Calculated properties

Calculations on Ca2Ir4ZnSi3 (P-4m2) with TM yield a density of states within about 0.2 eV of the Fermi level of 0.319 states/eV per atom.

Calculations on CaIn2Pb (P4/mmm) with HLE17 yield a density of states within about 0.2 eV of the Fermi level of 0.475 states/eV per atom and a mean Fermi velocity of 7.296 10⁵ m/s.

With DFT (PBEsol), we obtain for Ca2Ga3MgPd4 (P-4m2) a density of states within about 0.2 eV of the Fermi level of 0.418 states/eV per atom.

Calculations on Ru3Pt (Imm2) (+1.5% shear strain between [100] and [010]) with HSE06 hybrid DFT yield a density of states within about 0.2 eV of the Fermi level of 0.784 states/eV per atom, a mean Fermi velocity of 5.038 10⁵ m/s, an energy relative to the unstrained cell of 1.159 meV/atom and a shear stress of 1.807 GPa.

Calculations on AgIn4Ta5 (P4/mmm) with DFT (PBEsol) yield a density of states within about 0.2 eV of the Fermi level of 0.575 states/eV per atom.

Calculations on FeS3U (Cmcm) ([001] axis strained uniaxially by +1.6%) with PBEsol+SOC yield a density of states within about 0.2 eV of the Fermi level of 1.385 states/eV per atom, a largest spin moment on one atom of 1.516 μB and a largest orbital moment on one atom, in size of 1.821 μB.

With DFT-LDA, we obtain for AgAu2InSb2 (P-4m2) a density of states within about 0.2 eV of the Fermi level of 0.342 states/eV per atom.

With OFR2, we obtain for C3Nb2Ti2 (R-3m) a density of states within about 0.2 eV of the Fermi level of 0.470 states/eV per atom.

Calculations on MoNb4Re (Cmmm) with DFT (PBEsol) yield a density of states within about 0.2 eV of the Fermi level of 0.567 states/eV per atom.

With DFT-LDA, we obtain for Ag3Bi2Cu2Ni (R3m) a density of states within about 0.2 eV of the Fermi level of 0.310 states/eV per atom.

Calculations on Co2RuTa (I4/mmm) (biaxially strained by +1.6% in the (001) plane) with mBEEF yield a density of states within about 0.2 eV of the Fermi level of 0.722 states/eV per atom and a mean Fermi velocity of 3.269 10⁵ m/s.

With DFT (PBEsol), we obtain for MnSiSn5V2 (C2) (biaxially strained by +2.4% in the (001) plane) (remark: doubtful) a density of states within about 0.2 eV of the Fermi level of 0.604 states/eV per atom, a spin polarisation near the Fermi level of -27.73 %, a largest spin moment on one atom of 2.655 μB, an energy relative to the unstrained cell of 7.990 meV/atom and a mean in-plane stress, positive in tension of 2.640 GPa.

With DFT (PBEsol), we obtain for Au2F6Mn (C2/m) a density of states within about 0.2 eV of the Fermi level of 0.151 states/eV per atom, a spin polarisation near the Fermi level of 58.30 % and a largest spin moment on one atom of 2.645 μB.

Calculations on Ta6W (C2/m) (+4.5% biaxial strain in the (010) plane) with TASK yield a density of states within about 0.2 eV of the Fermi level of 1.006 states/eV per atom.

Calculations on Al3CoHfNi2Zr2 (Amm2) with r2SCAN+SOC yield a density of states within about 0.2 eV of the Fermi level of 0.622 states/eV per atom.

With r2SCAN meta-GGA, we obtain for Al4CoNi2Ta (P4/mmm) a density of states within about 0.2 eV of the Fermi level of 0.361 states/eV per atom, a spin polarisation near the Fermi level of -9.66 % and a largest spin moment on one atom of 1.275 μB.

With r2SCAN meta-GGA, we obtain for GaHf4N2Ni (P-6m2) a density of states within about 0.2 eV of the Fermi level of 0.609 states/eV per atom.

With DFT (PBEsol), we obtain for AlCr5 (C2/m) a density of states within about 0.2 eV of the Fermi level of 0.688 states/eV per atom, a shear modulus (Hill average) of 116.3 GPa, a Young's modulus (Hill average) of 300.2 GPa, a Poisson's ratio (Hill average) of 0.291, a longitudinal speed of sound in a polycrystal of 7.587 km/s and a transverse speed of sound in a polycrystal of 4.122 km/s.

Calculations on Al2Rh2Sn (P-3m1) (at the lattice parameters of Rh2In2Sn) with r2SCAN meta-GGA yield a density of states within about 0.2 eV of the Fermi level of 0.455 states/eV per atom.

With HSE06 hybrid DFT, we obtain for SSb3Y4 (Pmm2) a density of states within about 0.2 eV of the Fermi level of 0.254 states/eV per atom.

Calculations on AuCoCu2In2 (P-4m2) with r2SCAN meta-GGA yield a density of states within about 0.2 eV of the Fermi level of 0.439 states/eV per atom.

Calculations on Al2B2MoNb3 (P3m1) with DFT-LDA yield a density of states within about 0.2 eV of the Fermi level of 0.372 states/eV per atom.

Calculations on Au2BaBr2S2Sr (P4mm) with r2SCAN meta-GGA yield a density of states within about 0.2 eV of the Fermi level of 0.409 states/eV per atom.

Calculations on HfNi4S4 (I-42m) (biaxially strained by -0.5% in the (110) plane) with BLYP yield a density of states within about 0.2 eV of the Fermi level of 0.862 states/eV per atom.